Computed values

r²SCAN gives YMnSe3 (space group Pnma, orthorhombic) an Y 4d contribution to N(EF) in states per eV per Y atom of 0.12, a Mn 3d contribution to N(EF) in states per eV per Mn atom of 0.27 and a Se 4p contribution to N(EF) in states per eV per Se atom of 0.27. r²SCAN gives La3Pd2Ag3 (space group Cmcm, orthorhombic) a La 5d contribution to N(EF) in states per eV per La atom of 0.85, a La 4f contribution to N(EF) in states per eV per La atom of 0.089, a Pd 4d contribution to N(EF) in states per eV per Pd atom of 0.10 and an Ag 4d contribution to N(EF) in states per eV per Ag atom of 0.035. r²SCAN+rVV10 gives Sr2LaTe3 (space group P-3m1, trigonal) a Sr 4d contribution to N(EF) in states per eV per Sr atom of 0.20, a La 5d contribution to N(EF) in states per eV per La atom of 1.12, a La 4f contribution to N(EF) in states per eV per La atom of 0.18, a Te 5s contribution to N(EF) in states per eV per Te atom of 0.002 and a Te 5p contribution to N(EF) in states per eV per Te atom of 0.046. r²SCAN gives Ti4Cu3Au (space group P4mm, tetragonal) a Ti 3d contribution to N(EF) in states per eV per Ti atom of 0.68, a Cu 3d contribution to N(EF) in states per eV per Cu atom of 0.056 and an Au 5d contribution to N(EF) in states per eV per Au atom of 0.047. r²SCAN predicts that ScMgNiRh (space group F-43m, cubic) has a Sc 3d contribution to N(EF) in states per eV per Sc atom of 0.39, a Ni 3d contribution to N(EF) in states per eV per Ni atom of 0.31 and a Rh 4d contribution to N(EF) in states per eV per Rh atom of 0.20. r²SCAN predicts that La4Ag3Si (space group P4/mmm, tetragonal) has a La 5d contribution to N(EF) in states per eV per La atom of 1.02, a La 4f contribution to N(EF) in states per eV per La atom of 0.11, an Ag 4d contribution to N(EF) in states per eV per Ag atom of 0.068 and a Si 3p contribution to N(EF) in states per eV per Si atom of 0.35. r²SCAN gives ScAgZn (space group P63/mmc) a Sc 3d contribution to N(EF) in states per eV per Sc atom of 0.87, an Ag 4d contribution to N(EF) in states per eV per Ag atom of 0.045 and a Zn 3d contribution to N(EF) in states per eV per Zn atom of 0.007. r²SCAN gives Y3AgIn2 (space group P-3m1, trigonal) an Y 4d contribution to N(EF) in states per eV per Y atom of 0.95, an Ag 4d contribution to N(EF) in states per eV per Ag atom of 0.089, an In 5s contribution to N(EF) in states per eV per In atom of 0.035 and an In 5p contribution to N(EF) in states per eV per In atom of 0.24.